Task: estimate the r²SCAN+rVV10//rev-vdW-DF2 result for CH$_3$CH$_2$OH* decomposition to CH$_3$CHOH* + H* over Ru(0001) in the presence of coadsorbed ethylcyclopentadienyl (EtCp) at 1.9 nm⁻² (1.59 nm² surface supercell) (remark: not checked against measurements).
Answer: ΔE$_r$ (each adsorbed species calculated separately) -0.25 eV

Task: estimate the CCSD(T)//ωB97X-D3(BJ) result for the reaction As(SH)(g) → As(g) + SH(g) (remark: not checked against measurements).
Answer: BDE at 0 K 2.34 eV

Task: estimate the r2SCAN result for an In atom (bonded to 5 O; to 6 O without the defect; 2.62 Å from the defect) at an O vacancy (charge 0; the missing O was bonded to 2 In and 2 Zn; nearest metals Zn at 1.6 Å, In at 2.0 Å, Zn at 2.2 Å, In at 2.6 Å and Zn at 2.7 Å) in amorphous In-Zn oxide (In:Zn = 1:3) (remark: such values missed their lab check, which had only other elements; a learned potential made the glass; it may ionize in a larger cell).
Answer: QCC C_Q for In-115 316 MHz and asymmetry parameter η of the electric field gradient tensor 0.16

Q: What does HSE06 give for Ta on Zr's site in free-standing monolayer 1T-ZrS2 (remark: a charge is only barely stable)?
A: The favored charge state with the Fermi energy at the gap centre is 1 e, the most positive stable charge state is 1 e and the minimum stable charge state is -1 e.

Q: What does PBEsol + Boltzmann transport with a constant mean free path give for Y$_5$Pt$_3$ (space group P6$_3$/mcm) (relaxed using the r2SCAN functional) (remark: the same calculation in r2SCAN missed its lab check; the mean Hall coefficient's sign depends on the scattering that is assumed; so anisotropic that a polycrystal's value can lie far from the mean)?
A: The low-field ordinary Hall constant at 295 K for a field applied along the a direction (positive if hole-like) is 0.314 ×10⁻¹⁰ m³/C, the ordinary Hall resistivity per unit field ρ$_H$/B at 295 K for weak B along c (negative for electron-like conduction) is -1.57 ×10⁻¹⁰ m³/C and the direction-averaged ordinary low-field Hall coefficient R$_H$ at 295 K (negative for electrons) is -0.313 ×10⁻¹⁰ m³/C.

Task: estimate the ωB97M-V with measured sublimation enthalpies result for the reaction MoH2Cp2(g) + 4/3 (CH3)2NNH2(g) → Mo(s) + 2 cyclo[CH2CH2CH2CHCH](g) + 4/3 CH3NCH2(g) + 2/3 N2(g) (remark: this method missed its lab check).
Answer: ΔH(298 K) of reaction -2.37 eV

Task: estimate the PBEsol ΔSCF on r²SCAN+rVV10 geometries result for a C atom (in C9H17HfN2; bonded to 3 H and N; one of 4 alike) of the adsorbed product of the step HfCp(NMe2)3 → Hf(C5H5)(NMe2)2* + NMe2* on bare Si(100) slab with p(2×2) dimer buckling (coverage = 0.85/nm2) (remark: not checked against measurements; the product may have lower forms).
Answer: binding-energy shift of the C 1s photoelectron line from that of C with 3 H and one N as bonded neighbours in the gaseous HfCp(NMe2)3 precursor -0.14 eV

Task: estimate the r²SCAN-D4//rev-vdW-DF2 result for solid In(C6H14PSe2)3 (C6H14PSe2 has SMILES CC(C)P(=[Se])([Se-])C(C)C) (molecular crystal, space group P21/c, 4 formula units per primitive cell, hypothetical packing copied from the Ga analogue) (remark: the same calculation in rev-vdW-DF2 missed its lab check on differences between like compounds).
Answer: energy of sublimation in the static-lattice approximation 156.0 kJ/mol, sublimation enthalpy at 298 K, estimated as the static lattice energy magnitude minus 2RT 151.1 kJ/mol and DFT-D4 dispersion term in the electronic sublimation energy 120.2 kJ/mol

Task: estimate the r²SCAN+rVV10 result for the reaction SiH2Cl* → SiH2* + Cl* (decomposition of an adsorbed fragment; the group's Cl moves to a surface Si atom that is three or more bonds from its site, and its Si atom bonds to a surface Si atom that is two bonds from its site) at the two atoms of one dimer (Si-SiH2Cl and Si-Cl) on otherwise clean Si(001)-(2×1) with one Ge substituent in the nearest equivalent top site unbonded to the site (surface cell area 2.36 nm²) (remark: the path was followed in a higher electronic state).
Answer: interatomic distance of the newly created Cl-Si bond in the reaction product 2.08 Å and new Si-Si bond length in the product 2.40 Å

Task: estimate the ωB97M-V//ωB97X-D3(BJ) result for gaseous RhCp (name: (cyclopentadienyl)rhodium) (remark: not checked against measurements).
Answer: VIE 6.71 eV, adiabatic ionization energy (AIE) 6.57 eV, vertical first electron affinity 0.44 eV, electron affinity E(optimized neutral) − E(optimized anion) 0.50 eV and vertical detachment energy of the anion 0.51 eV

Task: estimate the PBEsol ΔSCF on r²SCAN+rVV10 geometries result for a surface Hf atom (bonded to 6 O, and to Cl of the adsorbate; 1.7 Å below the adsorbate-free surface's top heavy atom) beside the adsorbed product of the step O-H* + O-HfCl3* → (O)2HfCl2* + HCl (earlier: HfCl4 binds at O-H and loses Cl as HCl) on monoclinic HfO$_2$($\bar{1}$11) hydroxylated to 2.3 bridged and 2.3 terminal OH groups/nm² (coverage = 0.76/nm2) (remark: its lab check passed, but had no case like this; its calibration, in a metal, may not carry over; the product may have lower forms; less sure for a transition metal in a compound).
Answer: Hf 4f7/2 XPS binding energy referred to the vacuum level of the surface before adsorption and calibrated to a single measured peak 21.30 eV

Task: estimate the r2SCAN result for magnesium- and zirconium-codoped wurtzite GaN, with 8.33% and 8.33% of cation sites occupied, respectively ((0001) film, biaxial strain ε = 0%, one quasi-random cation arrangement in a Ga$_{40}$Mg$_4$Zr$_4$N$_{48}$ cell) (remark: not checked against measurements).
Answer: ε$_⊥$^S (static, E ⊥ c) 10.22 and static dielectric constant parallel to c at constant strain, ε$_∥$^S 12.40